Calculated properties

Task: estimate the SevenNet-0 (machine-learned potential) result for ordered InGa₀.₅Al₀.₅Sb₀.₅As₂.₅ [Cm, No. 8] (remark: without LO-TO splitting).
Answer: maximum zone-center phonon frequency (no LO-TO splitting) 293 1/cm